Computed values

Calculations on a N substitutional on O next to a Si substitutional on Ga in InGaZnO₄ (space group P2/m, #10) (cations ordered, energetically most favourable configuration at each charge) with DFT-r2SCAN (remark: not checked against measurements) yield a min eig(P_ij), elastic dipole tensor, q = +2, E_F − E_VBM = 0 (positive for expansion) of -2.6 eV, a second-largest principal value of the elastic dipole tensor P_ij at q = +2 with the Fermi level at the valence band edge (positive sign for expansion) of 3.3 eV and a largest eigenvalue of the defect force-dipole tensor at charge +2, with the Fermi level at the valence band edge (positive when the defect expands the lattice) of 12.0 eV.

With harmonic transition-state theory on r²SCAN+rVV10//rev-vdW-DF2, we obtain for the reaction MoCp(CO)(NO)* → MoCp(NO)* + CO* on Mo(321) (remark: the same calculation in rev-vdW-DF2 missed its lab check on barriers; the barrier may be far too high, as the path may not begin at the reactant's lowest pose; only an estimate, as no saddle converged) a log10 of the rate constant of the forward reaction in s⁻¹ at 200 °C of 6.5, a log10 of the rate constant of the forward reaction in s⁻¹ at 300 °C of 7.5, a log10 of the rate constant of the forward reaction in s⁻¹ at 400 °C of 8.3 and a log10 of the reverse rate constant in s⁻¹ at 300 °C, per site at unit coverages of 7.2.

With ωB97M-V//r²SCAN+rVV10, we obtain for the reaction O-H* + Si(nBu)(OH)3 → O-Si(nBu)(OH)2* + H2O (Si(nBu)(OH)3 = butyltrihydroxysilane) on methylated a-SiO₂ slab modeling SiOCH, bearing 2.8 Si-CH₃ groups and 1.4 OH groups per nm² (1.45 nm² surface unit cell) (remark: r2SCAN+rVV10 missed its lab check on barriers; one patch of a glass that a learned potential made; the slab may have a lower form) an activation barrier from the adsorbed state of 1.42 eV and an apparent activation energy relative to the separated reactants of 0.25 eV.

Calculations on the gas-phase dissociative ionization e⁻ + SiCl3(NMe2) → SiCl3 + NMe2⁺ + 2 e⁻ with PBE0-D3(BJ)//ωB97X-D3(BJ) (remark: not checked against measurements; a ground state's spin is unsure; the ion is taken intact, though it has a lower isomer) yield a thermodynamic threshold (T = 0 K) of 12.63 eV.

Calculations on interstitial P in diamond-cubic Ge (space group Fd-3m, #227) (atoms exchanged with reservoirs of the pure elements) with DFT-HSE06 (remark: an unsure finite-size correction; a lower state may be missing; not checked against measurements) yield an E_form (E_F at midgap) of 3.49 eV, an equilibrium charge state for a mid-gap Fermi level of 1 e, a ΔE_f(q = +1) with the Fermi energy at the VBM of 3.11 eV, a ΔE_f(q = 0) with the Fermi energy at the VBM of 3.54 eV and a ΔE_f(q = -1) with the Fermi energy at the VBM of 4.13 eV.

With scalar-relativistic LDA, we obtain for the S + Ar system (two neutral atoms in free space) (lowest-energy state found, classical scattering from the repulsive branch, as a function of c.m. collision energy) (remark: not checked against measurements) a momentum-transfer cross section at 100 eV of 3.31 Å², a momentum-transfer cross section at 300 eV of 1.91 Å², a momentum-transfer cross section at 1000 eV of 0.822 Å² and a momentum-transfer cross section at 3000 eV of 0.354 Å².

With r²SCAN+rVV10, we obtain for HfCl4 adsorbed on a full inhibitor layer of 3-hexyne (bound by hexyne + H* → C6H11*; 2.5 per nm²), less one molecule per cell, on non-crystalline HfO₂ with 6.7 surface OH groups per square nanometer (1.19 nm² surface unit cell) (remark: one patch of a glass that a learned potential made) a minimum interatomic distance between Hf of the adsorbed molecule and O of the substrate surface of 2.21 angstrom, a z(Hf, precursor) − z(top heavy atom, undisturbed layer) of -3.2 angstrom and a net charge of the adsorbed molecule by Bader charge analysis of -0.14 e.

With DD-RSH-CAM, we obtain for a Ba substitutional on C in 4H-SiC (space group P6₃mc, #186) (Wyckoff 2b site, 4-fold coordinated by Si, mean neighbour distance 1.88 Å) a triple donor level (2+/3+) above E_v of 1.19 eV, a triple donor level (2+/3+) below E_c of 2.15 eV, an acceptor level (1-/0) above E_v of 2.48 eV, an acceptor level (1-/0) below E_c of 0.86 eV, a double acceptor level (2-/1-) above E_v of 2.75 eV and a double acceptor level (2-/1-) below E_c of 0.59 eV.

Calculations on Al₂O₃ (space group R-3c, #167) (corundum prototype, [10-1-1] tensile test, uniaxial stress state) with DFT-r2SCAN yield a frequency of the softest non-translational phonon mode in a small supercell under 8.8% tensile strain (negative values denote imaginary modes) of 5.42 THz.

Calculations on dissociative attachment of a free electron to an isolated PI molecule to form P⁻ and I with r²SCAN-D4//ωB97X-D3(BJ) (remark: not checked against measurements) yield a thermodynamic threshold (T = 0 K) of 1.57 eV.

With rev-vdW-DF2//r²SCAN+rVV10, we obtain for O2 adsorbed on bare β-Si3N4(0001) (coverage 0.67 per nm², reacted: split into O (on N and Si) and O (on Si), 1 O-O bond opened) (remark: not checked against measurements; the surface is metastable, as it has a lower form; other products may be lower) an E_ads for reactive adsorption from the gas phase (negative if exothermic) of -2.61 eV.

Calculations on a N substitutional on O in hexagonal GeO₂ (charge 0, spin 1/2, about C1 symmetry, nucleus: Ge with 3 O at 1.74 to 1.75 Å and 1 N at 1.82 Å, 1.82 Å from the atom with the most spin, mean of 2 alike) with r²SCAN on HSE06 geometries (remark: the isotropic part lacks core polarization) yield an a_iso(⁷³Ge) of 22.1 MHz and a ⁷³Ge axial hyperfine parameter b (defined by A∥ = a + 2b) of -0.55 MHz.

With PBE0-D3(BJ)//ωB97X-D3(BJ), we obtain for the reaction GeH(OH)₂(g) + e⁻ → GeH(OH)(g) + OH⁺(g) + 2e⁻ (remark: not checked against measurements) a thermodynamic threshold (T = 0 K) of 15.71 eV.

With r²SCAN+rVV10//rev-vdW-DF2, we obtain for the reaction Ni(PF3)4(g) + 2 Al(CH3)2Cl(g) + 3/2 H2(g) → NiAl(s) + Al(CH3)Cl2(g) + 4 PF3(g) + 3 CH4(g) (remark: this method missed its lab check, putting depositions too far uphill) a ΔE_el for the reaction of -0.69 eV, a free energy change of the reaction at 200 °C, 1 bar of each gas of -2.90 eV, a free energy change of the reaction at 300 °C, 1 bar of each gas of -3.36 eV and a free energy change of the reaction at 400 °C, 1 bar of each gas of -3.80 eV.

Calculations on a H substitutional on Se in orthorhombic Sb₂Se₃ (space group Pnma, #62) (4c site, 3-fold coordinated by antimony, average site–Sb distance 2.87 Å) with DFT-HSE06 (remark: a further charge may be stable; this method missed its lab check) yield a highest stable charge state of 1 e and a lowest stable charge state of -1 e.

Calculations on an O atom (bonded to 3 In and 1 Zn; 3.06 Å from the defect) at interstitial H (charge +1; as a hydroxyl; nearest metals Zn at 2.4 Å, In at 2.7 Å, Ga at 2.8 Å, In at 2.8 Å and Zn at 3.0 Å) in a-InGaZnO (In:Ga:Zn = 5:1:3) with DFT-r2SCAN (remark: such values missed their lab check; a learned potential made the glass) yield a ¹⁷O quadrupolar coupling constant C_Q of -2.34 MHz and an EFG asymmetry parameter η of 0.38.